Simulation summary

HSE06 gives C on Si's site next to Cl on C's site in 4H-SiC (space group P63mc) (4H polytype, charge +2, spin 1/2, on the hexagonal site of Si and the quasi-cubic site of C, about Cs symmetry, nucleus: C with 4 Si at 1.88 to 1.89 Å, 4.35 Å from the atom with the most spin, mean of 2 alike) a ¹³C isotropic hyperfine parameter a_iso of 21.8 MHz, a dipolar part of the ¹³C hyperfine interaction, (A∥ − A_iso)/2 of 1.53 MHz, a ∫(ρ↑ − ρ↓) dV over the atom's Voronoi cell of 0.017 electrons, a N_s↑ − N_s↓ in the atom's PAW sphere of 0.004 electrons and a net p-electron spin within the atom's projector augmented-wave sphere of 0.008 electrons.
r²SCAN on HSE06 geometries gives S on C's site next to S on C's site in C (space group Fd-3m) (charge -1, spin 1/2, about Cs symmetry, nucleus: C with 4 C at 1.43 to 1.60 Å and 1 S at 2.08 Å, 2.08 Å from the atom with the most spin) (remark: in a test radical the isotropic part was over 25% off the all-electron value) a ¹³C isotropic hyperfine parameter a_iso of 45.2 MHz and a dipolar part of the ¹³C hyperfine interaction, (A∥ − A_iso)/2 of 0.86 MHz.
r²SCAN on HSE06 geometries gives a pair made of substitutional chlorine on the oxygen site and substitutional carbon on the oxygen site in monoclinic zirconium(IV) oxide (charge 0, spin 1/2, on the O site with 4 Zr at a mean 2.21 Å and the O site with 3 Zr at a mean 2.09 Å, about C1 symmetry, nucleus: C with 4 Zr at 2.20 to 2.31 Å and 1 Cl at 2.49 Å, part of the defect and with the most spin) (remark: this charge is never the stable one; in a test radical the isotropic part was over 25% off the all-electron value) a ¹³C isotropic hyperfine parameter a_iso of 79.8 MHz and a dipolar part of the ¹³C hyperfine interaction, (A∥ − A_iso)/2 of 58.1 MHz.